Formula	Symmetry	System	Theory	Remark	Result
Ti3N	P6322	-	r2SCAN+SOC	-	formation energy from the elements -1.09 eV/atom
Mn$_{2}$Co	P-3m1, #164	-	DFT (r2SCAN)	-	magnetic moment 2.76 Bohr magnetons per atom
Ag$_{3}$Cd	Pm-3m, #221	-	hybrid DFT (HSE06)	-	computed electronic band gap 0.00 eV
MgCdSSe	P3m1, #156	at a pressure of 8 GPa	DFT-PBEsol	-	frequency of the lowest Γ-point optical mode (negative values denote imaginary frequencies) 24.48 cm⁻¹
Mg$_{2}$B$_{2}$C	C2/m, #12	-	hybrid DFT (HSE06)	doubtful	v$_{t}$ (polycrystal) 3.458 km s⁻¹; Θ$_{D}$ (elastic) 489.8 K
antiperovskite Sr$_{3}$SnO	Pm-3m, #221	-	B1WC	-	average volume per atom 26.4 Å³/atom
BaZn	Pm-3m, #221	-	DFT (r2SCAN)	-	average volume per atom 34.0 Å³/atom
AuPSeS	P1, #1	-	vdW-DF3-opt1	-	ΔH$_{mix}$ relative to AuPS$_{2}$ (Cm) and AuPSe$_{2}$ (Cm) 4.078 meV per atom
Ti$_{2}$Al$_{3}$	P4/m, #83	-	AM05	-	average volume per atom 15.7 Å³/atom
HfMoC	Fmmm, #69	-	hybrid DFT (HSE06)	-	formation energy from the elements 0.02 eV/atom
HgGeS	P3m1, #156	+2.4% (0001) biaxial strain	r2SCAN+rVV10	-	(0001) out-of-plane strain -2.809 %
Zn$_{3}$S$_{2}$Se	I-4m2, #119	-0.5% (100) biaxial strain	hybrid DFT (HSE06)	-	computed lowest direct band-gap energy E$_{dir}$ 2.957 eV
In2Al5Sb7	I-4m2	-	DFT-PBEsol	-	frequency of the lowest Γ-point optical mode (negative values denote imaginary frequencies) 32.64 cm⁻¹
LiInF$_{4}$	Cmmm, #65	-	PBEsol+SOC	-	directionally averaged hole effective mass (harmonic mean) 1.721 m0
TiSnS2Te2	P3m1	-	rVV10	-	computed electronic band gap 0.00 eV
KIrSe$_{2}$	R3m, #160	-	DFT (r2SCAN)	without LO-TO splitting	maximum zone-center phonon frequency (no LO-TO splitting) 217 cm⁻¹
Al$_{2}$PSb	P-4m2, #115	-2% (110) biaxial strain	hybrid DFT (HSE06)	-	computed lowest direct band-gap energy E$_{dir}$ 1.119 eV
MgPbHg2S4	I-42m	-	PET-OMAD-S (machine-learned potential)	-	elastic tensor component C$_{44}$ 6.75 GPa; Hill-averaged Poisson ratio 0.435; longitudinal acoustic velocity (polycrystalline average) 3.201 km s⁻¹; v$_{t}$ (polycrystal) 1.083 km s⁻¹; Θ$_{D}$ (elastic) 123.0 K
PtNi	R-3m	+1% biaxial strain in the (11-20) plane	PBEsol+DMFT	-	largest paramagnetic-state d-shell local moment at long times 0.545 μ_B; largest unscreened (instantaneous) d-shell local moment 1.059 μ_B; quasiparticle mass enhancement 1/Z 2.429
Cs$_{2}$Na$_{2}$Cd$_{2}$Te$_{3}$Se	C2, #5	-	DFT-PBEsol	-	directionally averaged hole effective mass (harmonic mean) 0.390 m0; shear modulus (VRH average) 9.75 GPa; VRH-averaged elastic modulus E 24.87 GPa; Hill-averaged Poisson ratio 0.275; longitudinal acoustic velocity (polycrystalline average) 2.532 km s⁻¹
CrAl5	P6322	-	hybrid DFT (HSE06)	doubtful: it includes the strain energy of another functional's geometry	formation energy from the elements 0.08 eV/atom
NbAu$_{2}$Ag	P4/mmm, #123	-	WC	-	formation energy from the elements -0.12 eV/atom
Ga$_{2}$Al$_{4}$PNAs$_{4}$	Cm, #8	[001]–[010] shear strain: +1.5%	DFT (LDA)	-	computed electronic band gap 0.33 eV
Sn$_{2}$AsS	R-3m, #166	-	hybrid DFT (HSE06)	-	formation energy from the elements -0.13 eV/atom